Relaxed structures from a DFT study of atomic I adsorbed on Si-terminated NbSi2(10-12) precovered with 16.9 Nb per nm²

They can include metastable forms and reference structures, such as a clean host or a free molecule. Learned potentials proposed many of the starting structures, and made any amorphous part.

A slab (INb53Si60), relaxed in rev-vdW-DF2 with the first 45 atoms held:
114
Lattice="14.3393 0 0 -4.658 10.7008 0 0 0 25" pbc="T T F"
Si 10.837 1.617 6
Si 6.56 2.243 6.037
Si -0.275 5.184 6
Si 9.787 5.81 6.037
Si 2.952 8.751 6
Si -1.325 9.377 6.037
Si 13.782 0.504 6.487
Si 2.67 4.071 6.487
Si 5.897 7.638 6.487
Nb 8.364 0.541 6.881
Si 4.105 1.081 6.863
Nb 11.592 4.108 6.881
Si 7.332 4.648 6.863
Nb 0.479 7.674 6.881
Si 10.559 8.215 6.863
Nb 0.284 2.986 7.313
Nb 3.511 6.553 7.313
Nb 6.738 10.12 7.313
Nb 1.702 0.082 7.744
Nb 4.929 3.648 7.744
Nb 8.156 7.215 7.744
Si 9.119 3.031 7.763
Si -1.993 6.598 7.763
Si 1.234 10.165 7.763
Si 12.238 1.901 8.138
Si 1.126 5.468 8.138
Si 4.353 9.035 8.138
Si 6.803 2.023 8.588
Si 2.526 2.649 8.626
Si 10.03 5.59 8.588
Si 5.753 6.216 8.626
Si -1.082 9.157 8.588
Si 8.981 9.783 8.626
Si 9.748 0.911 9.076
Si -1.364 4.478 9.076
Si 1.863 8.045 9.076
Nb 4.331 0.947 9.47
Si 0.071 1.487 9.451
Nb 7.558 4.514 9.47
Si 3.298 5.054 9.451
Nb 10.785 8.081 9.47
Si 6.525 8.621 9.451
Nb 10.589 3.393 9.901
Nb -0.523 6.96 9.901
Nb 2.704 10.526 9.901
Nb 12.009 0.472 10.359
Si 5.08 3.435 10.355
Nb 0.897 4.039 10.36
Si 8.299 6.998 10.359
Nb 4.123 7.602 10.366
Si -2.818 10.552 10.35
Si 8.2 2.31 10.689
Si 11.418 5.881 10.695
Si 0.308 9.434 10.69
Si 2.779 2.42 11.204
Si 12.85 3.011 11.183
Si 6.008 5.979 11.221
Si 1.739 6.571 11.192
Si 9.224 9.528 11.21
Si 4.971 10.134 11.196
Si 5.72 1.269 11.623
Si 8.956 4.826 11.627
Si -2.182 8.385 11.668
Si 10.325 1.94 12.035
Si -0.792 5.516 12.02
Si 2.437 9.072 12.031
Nb 0.293 1.339 12.113
Nb 3.533 4.901 12.124
Nb 6.761 8.466 12.149
Nb 3.356 0.181 12.428
Nb 6.612 3.733 12.444
Nb 9.793 7.286 12.487
Nb 7.998 0.852 12.788
Nb 11.238 4.417 12.795
Nb 0.108 7.99 12.804
Si 12.13 0.311 12.95
Si 1.007 3.865 12.97
Si 4.234 7.432 12.971
Si 3.793 2.7 13.53
Si -4.118 9.823 13.482
Si 7.072 6.279 13.557
Si 12.916 2.848 13.774
Si 1.794 6.409 13.766
Si 4.987 9.976 13.793
Nb 5.724 1.208 14.286
Nb 8.969 4.749 14.296
Nb -2.199 8.366 14.364
Nb -0.64 5.426 14.543
Nb 10.445 1.853 14.572
Nb 2.531 9.019 14.571
Si 7.747 2.637 14.699
Si 11.01 6.183 14.714
Si -0.148 9.791 14.682
Nb 2.225 0.754 14.824
Nb 5.491 4.35 14.884
Nb 8.84 7.873 14.993
Nb 13.539 0.757 15.063
Nb 2.41 4.296 15.09
Nb 5.653 7.849 15.069
Nb 6.897 10.019 15.443
Nb 3.627 6.479 15.547
Nb 0.392 2.926 15.59
Nb 11.622 3.975 15.948
Nb 0.51 7.616 15.939
Nb 8.321 0.448 15.97
Nb 4.012 2.005 16.285
Nb 7.268 5.63 16.304
Nb 9.159 3.207 16.801
Nb -1.827 6.665 16.779
Nb -1.579 9.458 16.832
Nb 1.175 10.323 16.815
Nb 6.426 2.488 16.934
Nb 9.713 6.019 16.96
I -3.381 8.107 18.796

A slab (INb53Si60), relaxed in rev-vdW-DF2 with the first 45 atoms held:
114
Lattice="14.3393 0 0 -4.658 10.7008 0 0 0 25" pbc="T T F"
Si 10.837 1.617 6
Si 6.56 2.243 6.037
Si -0.275 5.184 6
Si 9.787 5.81 6.037
Si 2.952 8.751 6
Si -1.325 9.377 6.037
Si 13.782 0.504 6.487
Si 2.67 4.071 6.487
Si 5.897 7.638 6.487
Nb 8.364 0.541 6.881
Si 4.105 1.081 6.863
Nb 11.592 4.108 6.881
Si 7.332 4.648 6.863
Nb 0.479 7.674 6.881
Si 10.559 8.215 6.863
Nb 0.284 2.986 7.313
Nb 3.511 6.553 7.313
Nb 6.738 10.12 7.313
Nb 1.702 0.082 7.744
Nb 4.929 3.648 7.744
Nb 8.156 7.215 7.744
Si 9.119 3.031 7.763
Si -1.993 6.598 7.763
Si 1.234 10.165 7.763
Si 12.238 1.901 8.138
Si 1.126 5.468 8.138
Si 4.353 9.035 8.138
Si 6.803 2.023 8.588
Si 2.526 2.649 8.626
Si 10.03 5.59 8.588
Si 5.753 6.216 8.626
Si -1.082 9.157 8.588
Si 8.981 9.783 8.626
Si 9.748 0.911 9.076
Si -1.364 4.478 9.076
Si 1.863 8.045 9.076
Nb 4.331 0.947 9.47
Si 0.071 1.487 9.451
Nb 7.558 4.514 9.47
Si 3.298 5.054 9.451
Nb 10.785 8.081 9.47
Si 6.525 8.621 9.451
Nb 10.589 3.393 9.901
Nb -0.523 6.96 9.901
Nb 2.704 10.526 9.901
Nb 12.01 0.471 10.358
Si 5.077 3.433 10.353
Nb 0.896 4.039 10.359
Si 8.301 7 10.361
Nb 4.124 7.603 10.366
Si -2.818 10.554 10.351
Si 8.201 2.307 10.687
Si 11.413 5.881 10.701
Si 0.311 9.437 10.687
Si 2.775 2.419 11.204
Si 12.852 3.011 11.185
Si 6.005 5.977 11.223
Si 1.741 6.572 11.184
Si 9.227 9.53 11.212
Si 4.969 10.134 11.198
Si 5.719 1.27 11.626
Si 8.96 4.829 11.629
Si -2.185 8.387 11.658
Si 10.324 1.943 12.029
Si -0.79 5.51 12.029
Si 2.439 9.071 12.031
Nb 0.296 1.336 12.12
Nb 3.527 4.901 12.12
Nb 6.762 8.469 12.149
Nb 3.365 0.182 12.423
Nb 6.614 3.728 12.43
Nb 9.788 7.292 12.502
Nb 7.998 0.859 12.793
Nb 11.239 4.413 12.8
Nb 0.106 7.984 12.785
Si 12.139 0.307 12.95
Si 1 3.876 12.97
Si 4.232 7.43 12.973
Si 3.764 2.698 13.533
Si -4.135 9.81 13.497
Si 7.104 6.298 13.555
Si 12.922 2.846 13.774
Si 1.79 6.42 13.769
Si 4.978 9.977 13.8
Nb 5.701 1.223 14.295
Nb 8.964 4.736 14.294
Nb -2.19 8.355 14.331
Nb 10.453 1.834 14.561
Nb -0.663 5.456 14.566
Nb 2.529 9.017 14.569
Si -0.135 9.773 14.647
Si 7.739 2.638 14.708
Si 10.979 6.187 14.717
Nb 2.243 0.734 14.833
Nb 5.467 4.357 14.828
Nb 13.555 0.756 15.073
Nb 2.39 4.314 15.088
Nb 5.66 7.852 15.065
Nb 8.865 7.879 15.052
Nb 6.914 10.015 15.426
Nb 3.627 6.484 15.55
Nb 0.397 2.928 15.591
Nb 11.625 3.969 15.932
Nb 0.524 7.626 15.944
Nb 8.313 0.454 15.98
Nb 3.993 2.078 16.282
Nb 7.19 5.628 16.283
Nb -1.909 6.733 16.74
Nb 9.19 3.142 16.805
Nb -1.587 9.489 16.779
Nb 1.146 10.37 16.788
Nb 6.436 2.558 16.947
Nb 9.697 5.879 16.988
I 7.652 4.577 18.969

A slab (INb53Si60), relaxed in rev-vdW-DF2 with the first 45 atoms held:
114
Lattice="14.3393 0 0 -4.658 10.7008 0 0 0 25" pbc="T T F"
Si 10.837 1.617 6
Si 6.56 2.243 6.037
Si -0.275 5.184 6
Si 9.787 5.81 6.037
Si 2.952 8.751 6
Si -1.325 9.377 6.037
Si 13.782 0.504 6.487
Si 2.67 4.071 6.487
Si 5.897 7.638 6.487
Nb 8.364 0.541 6.881
Si 4.105 1.081 6.863
Nb 11.592 4.108 6.881
Si 7.332 4.648 6.863
Nb 0.479 7.674 6.881
Si 10.559 8.215 6.863
Nb 0.284 2.986 7.313
Nb 3.511 6.553 7.313
Nb 6.738 10.12 7.313
Nb 1.702 0.082 7.744
Nb 4.929 3.648 7.744
Nb 8.156 7.215 7.744
Si 9.119 3.031 7.763
Si -1.993 6.598 7.763
Si 1.234 10.165 7.763
Si 12.238 1.901 8.138
Si 1.126 5.468 8.138
Si 4.353 9.035 8.138
Si 6.803 2.023 8.588
Si 2.526 2.649 8.626
Si 10.03 5.59 8.588
Si 5.753 6.216 8.626
Si -1.082 9.157 8.588
Si 8.981 9.783 8.626
Si 9.748 0.911 9.076
Si -1.364 4.478 9.076
Si 1.863 8.045 9.076
Nb 4.331 0.947 9.47
Si 0.071 1.487 9.451
Nb 7.558 4.514 9.47
Si 3.298 5.054 9.451
Nb 10.785 8.081 9.47
Si 6.525 8.621 9.451
Nb 10.589 3.393 9.901
Nb -0.523 6.96 9.901
Nb 2.704 10.526 9.901
Nb 12.009 0.468 10.358
Si 5.08 3.43 10.351
Nb 0.898 4.039 10.36
Si 8.3 6.999 10.36
Nb 4.126 7.602 10.361
Si -2.816 10.552 10.354
Si 8.194 2.312 10.692
Si 11.42 5.879 10.697
Si 0.308 9.437 10.695
Si 2.777 2.417 11.216
Si 12.854 3.008 11.187
Si 6.011 5.987 11.223
Si 1.743 6.577 11.183
Si 9.227 9.53 11.209
Si 4.969 10.13 11.193
Si 5.714 1.264 11.635
Si 8.947 4.827 11.627
Si -2.178 8.383 11.667
Si 10.321 1.934 12.028
Si -0.785 5.505 12.027
Si 2.445 9.057 12.012
Nb 0.302 1.345 12.127
Nb 3.541 4.902 12.1
Nb 6.768 8.472 12.145
Nb 3.359 0.175 12.436
Nb 6.588 3.738 12.456
Nb 9.798 7.289 12.484
Nb 7.989 0.849 12.789
Nb 11.231 4.411 12.792
Nb 0.117 7.97 12.794
Si 12.137 0.31 12.95
Si 1.034 3.885 12.968
Si 4.223 7.407 12.994
Si 3.807 2.73 13.538
Si -4.09 9.82 13.469
Si 7.045 6.295 13.576
Si 12.909 2.842 13.772
Si 1.846 6.459 13.805
Si 4.991 9.963 13.762
Nb 5.701 1.218 14.316
Nb 8.943 4.746 14.284
Nb -2.182 8.349 14.362
Nb 2.54 9.053 14.529
Nb 10.437 1.851 14.567
Nb -0.664 5.449 14.56
Si 7.731 2.633 14.702
Si 10.975 6.182 14.691
Si -0.103 9.747 14.67
Nb 2.287 0.714 14.855
Nb 5.474 4.393 14.916
Nb 8.836 7.885 14.993
Nb 13.576 0.736 15.054
Nb 2.443 4.372 15.101
Nb 5.609 7.851 15.104
Nb 6.902 10.016 15.403
Nb 0.453 2.917 15.492
Nb 3.555 6.576 15.776
Nb 11.606 3.974 15.934
Nb 8.353 0.447 15.957
Nb 0.529 7.578 15.982
Nb 4.008 2.066 16.317
Nb 7.252 5.651 16.323
Nb 9.145 3.208 16.791
Nb -1.911 6.666 16.751
Nb -1.549 9.46 16.794
Nb 6.417 2.441 16.943
Nb 1.208 10.242 16.852
Nb 9.673 5.982 16.951
I 2.381 7.699 18.208

A slab (INb53Si60), relaxed in rev-vdW-DF2 with the first 45 atoms held:
114
Lattice="14.3393 0 0 -4.658 10.7008 0 0 0 25" pbc="T T F"
Si 10.837 1.617 6
Si 6.56 2.243 6.037
Si -0.275 5.184 6
Si 9.787 5.81 6.037
Si 2.952 8.751 6
Si -1.325 9.377 6.037
Si 13.782 0.504 6.487
Si 2.67 4.071 6.487
Si 5.897 7.638 6.487
Nb 8.364 0.541 6.881
Si 4.105 1.081 6.863
Nb 11.592 4.108 6.881
Si 7.332 4.648 6.863
Nb 0.479 7.674 6.881
Si 10.559 8.215 6.863
Nb 0.284 2.986 7.313
Nb 3.511 6.553 7.313
Nb 6.738 10.12 7.313
Nb 1.702 0.082 7.744
Nb 4.929 3.648 7.744
Nb 8.156 7.215 7.744
Si 9.119 3.031 7.763
Si -1.993 6.598 7.763
Si 1.234 10.165 7.763
Si 12.238 1.901 8.138
Si 1.126 5.468 8.138
Si 4.353 9.035 8.138
Si 6.803 2.023 8.588
Si 2.526 2.649 8.626
Si 10.03 5.59 8.588
Si 5.753 6.216 8.626
Si -1.082 9.157 8.588
Si 8.981 9.783 8.626
Si 9.748 0.911 9.076
Si -1.364 4.478 9.076
Si 1.863 8.045 9.076
Nb 4.331 0.947 9.47
Si 0.071 1.487 9.451
Nb 7.558 4.514 9.47
Si 3.298 5.054 9.451
Nb 10.785 8.081 9.47
Si 6.525 8.621 9.451
Nb 10.589 3.393 9.901
Nb -0.523 6.96 9.901
Nb 2.704 10.526 9.901
Si -2.817 10.555 10.347
Nb 12.009 0.473 10.358
Si 5.077 3.435 10.356
Nb 0.898 4.041 10.367
Si 8.299 6.997 10.359
Nb 4.121 7.6 10.371
Si 8.204 2.308 10.688
Si 11.418 5.877 10.701
Si 0.312 9.44 10.685
Si 2.775 2.418 11.205
Si 12.851 3.019 11.188
Si 6.006 5.977 11.228
Si 1.732 6.58 11.197
Si 9.221 9.528 11.206
Si 4.971 10.134 11.197
Si 5.722 1.264 11.623
Si 8.96 4.823 11.626
Si -2.178 8.384 11.639
Si 10.328 1.937 12.034
Si -0.788 5.523 12.04
Si 2.443 9.081 12.037
Nb 0.291 1.339 12.102
Nb 3.527 4.908 12.123
Nb 6.762 8.471 12.151
Nb 3.357 0.175 12.425
Nb 6.617 3.725 12.439
Nb 9.791 7.284 12.487
Nb 8.002 0.855 12.789
Nb 11.244 4.408 12.802
Nb 0.112 8.027 12.81
Si 12.141 0.32 12.955
Si 0.991 3.863 12.984
Si 4.231 7.442 12.98
Si 3.8 2.709 13.518
Si -4.112 9.822 13.456
Si 7.095 6.297 13.553
Si 12.922 2.833 13.806
Si 1.764 6.39 13.761
Si 4.989 9.97 13.795
Nb 5.702 1.183 14.28
Nb 8.954 4.733 14.286
Nb -2.207 8.332 14.301
Nb 10.429 1.852 14.572
Nb -0.684 5.429 14.581
Nb 2.509 9.028 14.58
Si 7.728 2.62 14.704
Si 10.979 6.168 14.712
Nb 2.195 0.83 14.794
Si -0.222 9.8 14.767
Nb 5.496 4.338 14.864
Nb 8.877 7.904 15.028
Nb 13.579 0.72 15.085
Nb 2.394 4.283 15.095
Nb 5.677 7.856 15.075
Nb 6.926 10.018 15.436
Nb 3.644 6.465 15.493
Nb 0.388 2.907 15.655
Nb 0.543 7.591 15.905
Nb 8.331 0.441 15.98
Nb 11.583 3.963 15.961
Nb 3.987 2.058 16.27
Nb 7.274 5.635 16.288
Nb -1.935 9.411 16.695
Nb 9.148 3.193 16.799
Nb -1.896 6.729 16.787
Nb 1.18 10.435 16.828
Nb 6.416 2.5 16.952
Nb 9.68 5.983 16.977
I -0.028 8.281 18.678

A slab (INb53Si60), relaxed in rev-vdW-DF2 with the first 45 atoms held:
114
Lattice="14.3393 0 0 -4.658 10.7008 0 0 0 25" pbc="T T F"
Si 10.837 1.617 6
Si 6.56 2.243 6.037
Si -0.275 5.184 6
Si 9.787 5.81 6.037
Si 2.952 8.751 6
Si -1.325 9.377 6.037
Si 13.782 0.504 6.487
Si 2.67 4.071 6.487
Si 5.897 7.638 6.487
Nb 8.364 0.541 6.881
Si 4.105 1.081 6.863
Nb 11.592 4.108 6.881
Si 7.332 4.648 6.863
Nb 0.479 7.674 6.881
Si 10.559 8.215 6.863
Nb 0.284 2.986 7.313
Nb 3.511 6.553 7.313
Nb 6.738 10.12 7.313
Nb 1.702 0.082 7.744
Nb 4.929 3.648 7.744
Nb 8.156 7.215 7.744
Si 9.119 3.031 7.763
Si -1.993 6.598 7.763
Si 1.234 10.165 7.763
Si 12.238 1.901 8.138
Si 1.126 5.468 8.138
Si 4.353 9.035 8.138
Si 6.803 2.023 8.588
Si 2.526 2.649 8.626
Si 10.03 5.59 8.588
Si 5.753 6.216 8.626
Si -1.082 9.157 8.588
Si 8.981 9.783 8.626
Si 9.748 0.911 9.076
Si -1.364 4.478 9.076
Si 1.863 8.045 9.076
Nb 4.331 0.947 9.47
Si 0.071 1.487 9.451
Nb 7.558 4.514 9.47
Si 3.298 5.054 9.451
Nb 10.785 8.081 9.47
Si 6.525 8.621 9.451
Nb 10.589 3.393 9.901
Nb -0.523 6.96 9.901
Nb 2.704 10.526 9.901
Nb 12.011 0.472 10.355
Si 5.08 3.435 10.36
Nb 0.895 4.035 10.362
Si 8.301 6.996 10.356
Nb 4.127 7.603 10.365
Si -2.818 10.557 10.353
Si 8.198 2.307 10.696
Si 11.412 5.883 10.698
Si 0.316 9.435 10.686
Si 2.776 2.418 11.206
Si 12.845 3.007 11.188
Si 6.006 5.975 11.231
Si 1.745 6.567 11.188
Si 9.229 9.541 11.207
Si 4.974 10.14 11.193
Si 5.733 1.269 11.62
Si 8.951 4.825 11.63
Si -2.19 8.389 11.659
Si 10.327 1.932 12.02
Si -0.79 5.507 12.023
Si 2.445 9.063 12.028
Nb 0.293 1.339 12.117
Nb 3.536 4.907 12.136
Nb 6.771 8.464 12.124
Nb 3.377 0.184 12.417
Nb 6.614 3.724 12.453
Nb 9.767 7.296 12.504
Nb 8.01 0.834 12.801
Nb 11.229 4.424 12.799
Nb 0.104 7.984 12.786
Si 12.1 0.302 12.967
Si 1.007 3.861 12.973
Si 4.272 7.442 12.973
Si 3.795 2.698 13.528
Si -4.199 9.811 13.511
Si 7.097 6.315 13.566
Si 12.894 2.825 13.759
Si 1.776 6.394 13.752
Si 5.052 10.023 13.854
Nb 5.724 1.195 14.279
Nb 8.954 4.747 14.302
Nb -2.217 8.365 14.324
Nb 10.438 1.885 14.543
Nb -0.686 5.446 14.56
Nb 2.534 9.007 14.563
Si -0.155 9.774 14.65
Si 7.764 2.612 14.72
Si 10.959 6.204 14.728
Nb 2.203 0.727 14.786
Nb 5.505 4.317 14.879
Nb 13.445 0.721 15.105
Nb 2.41 4.294 15.084
Nb 5.704 7.916 15.099
Nb 8.803 7.922 15.064
Nb 3.681 6.467 15.441
Nb 0.39 2.875 15.521
Nb 6.786 10.099 15.782
Nb 11.627 3.987 15.921
Nb 0.526 7.613 15.922
Nb 8.291 0.415 16.019
Nb 3.994 2.016 16.259
Nb 7.289 5.606 16.319
Nb -1.868 6.734 16.749
Nb 9.208 3.108 16.849
Nb -1.6 9.475 16.779
Nb 1.111 10.305 16.81
Nb 6.405 2.474 16.927
Nb 9.678 5.923 16.982
I 10.226 0.505 18.198
